[r2SCAN meta-GGA] Pd3Au2In8 (space group Cmmm, #65): electronic DOS at the Fermi energy = 0.32 per eV per atom
[r2SCAN meta-GGA] Ba4RhO6 (space group R-3c, #167): energy above the convex hull = 0.0 meV per atom, atomization energy per atom = 5.17 eV atom⁻¹, ρ = 6.51 g/cm3
[r2SCAN meta-GGA] ordered CuBSe0.5S1.5 (space group C2, #5): calculated energy gap = 1.80 eV
[r2SCAN meta-GGA] BaPt(AsO4)2 (space group P-3, #147): Pugh's ductility index (B/G) = 1.59, longitudinal wave speed c_L = 4.18 km s⁻¹, transverse elastic wave velocity v_t = 2.45 km s⁻¹, average elastic wave velocity v_m = 2.71 km s⁻¹, Debye temperature = 335 K, κ_L,min = 0.87 W/(m·K)